Computed values

With r²SCAN, we obtain for a neutral tungsten-on-molybdenum antisite defect (site 7 of 7) in WMo7N4 (No. 25) (relative to the pure elements, supercell of 24 atoms) an E_f of 0.4 eV.
With r²SCAN, we obtain for a neutral tellurium-site vacancy in Pd5Te (No. 65) (Pd-rich case, periodic cell with 36 atoms) an E_f of 1.2 eV.
With HSE, we obtain for a neutral mercury-site vacancy (site 1 of 5) in CdHg5Te6 (No. 156) (relative to the pure elements, supercell of 36 atoms) (remark: doubtful: it includes the strain energy of another functional's geometry) an E_f of 2.3 eV.
With r²SCAN, we obtain for a neutral gallium-site vacancy (next to 3 As and 1 P) in Ga3Al3PAs5 (No. 25) (relative to the pure elements, supercell of 24 atoms) (remark: doubtful) an E_f of 4.2 eV.
Calculations on a neutral tellurium-site vacancy (site 3 of 3) in Pd3AuTe8 (No. 12) (relative to the pure elements, supercell of 36 atoms) with rev-vdW-DF2 (remark: doubtful: it includes the strain energy of another functional's geometry) yield an E_f of 1.6 eV.
Calculations on a neutral C vacancy (site 2 of 2) in Ge2Si3C3 (Amm2) (32-atom cell, from the pure elements) with LDA (remark: doubtful: it includes the strain energy of another functional's geometry) yield an E_f of 1.0 eV.
Calculations on a neutral barium-site vacancy in BaGd2O4 (No. 227) (relative to the pure elements, supercell of 28 atoms) with GGA-PBEsol yield an E_f of 8.1 eV.
With GGA-PBEsol, we obtain for a neutral calcium-site vacancy in CaMgF4 (No. 15) (relative to the pure elements, supercell of 24 atoms) an E_f of 13.7 eV.
With PET-OMat-S+D3(BJ) (machine-learned potential), we obtain for a neutral Zn vacancy in wurtzite ZnS (P63mc) (36-atom cell, S-rich) an E_f of 2.4 eV.
With GGA-PBEsol, we obtain for a neutral barium-site vacancy in Ba2La2NiTe2O12 (No. 148) (relative to the pure elements, supercell of 38 atoms) (remark: doubtful) an E_f of 8.3 eV.
With r²SCAN, we obtain for a neutral francium-site vacancy in FrRbSb3 (No. 69) (relative to the pure elements, supercell of 30 atoms) an E_f of 2.0 eV.
Calculations on a neutral platinum-site vacancy in Pt3Te8 (No. 148) (Te-rich case, periodic cell with 33 atoms) with r²SCAN yield an E_f of 0.2 eV.
Calculations on a neutral antimony-on-palladium antisite defect (4-fold site) in Ca2TiPd3Sb4 (No. 115) (relative to the pure elements, supercell of 30 atoms) with GGA-PBEsol yield an E_f of 2.0 eV.
Calculations on a neutral Mg vacancy (next to 10 Mg and 2 Nb) in Mg14NbCu (P-6m2) (48-atom cell, from the pure elements) with r²SCAN yield an E_f of 1.7 eV.
Calculations on a neutral gallium-site vacancy (site 3 of 8) in Ga8PAs6Sb (No. 6) (relative to the pure elements, supercell of 32 atoms) with GGA-PBEsol (remark: doubtful) yield an E_f of 2.9 eV.
Calculations on a neutral indium-on-titanium antisite defect in Ti2In2N (No. 166) (relative to the pure elements, supercell of 35 atoms) with BEEF-vdW (remark: doubtful: it includes the strain energy of another functional's geometry) yield an E_f of 3.5 eV.
With HSE, we obtain for a neutral gallium-site vacancy in Sc2GaAl2N5 (No. 44) (relative to the pure elements, supercell of 50 atoms) an E_f of 7.5 eV.
With GGA-PBEsol, we obtain for a neutral Sc-on-Y antisite in YSc2Pd4In (R-3m) (32-atom cell, from the pure elements) an E_f of -0.3 eV.
With r²SCAN, we obtain for a neutral arsenic-on-phosphorus antisite defect (site 6 of 6) in GaAl6P6As (No. 160) (relative to the pure elements, supercell of 42 atoms) an E_f of 0.3 eV.
With HSE, we obtain for a neutral Ti-on-Ru antisite in TiRuRhZn (P4mm) (32-atom cell, from the pure elements) (remark: doubtful: it includes the strain energy of another functional's geometry) an E_f of 0.5 eV.
Calculations on a neutral cesium-site vacancy in cubic CsMnCl3 (relative to the pure elements, supercell of 40 atoms) with GGA-PBEsol yield an E_f of 4.4 eV.
With r²SCAN, we obtain for a neutral francium-site vacancy (site 2 of 2) in Fr3TeSe (No. 143) (relative to the pure elements, supercell of 30 atoms) an E_f of 2.6 eV.
With GGA-PBEsol, we obtain for a neutral manganese-site vacancy in CeCr4Mn3O12 (No. 204) (relative to the pure elements, supercell of 40 atoms) (remark: not the ground state) an E_f of 1.8 eV.
Calculations on neutral interstitial oxygen in LaVO4 (No. 88) (relative to the pure elements, supercell of 48 atoms) with r²SCAN yield an E_f of 1.5 eV.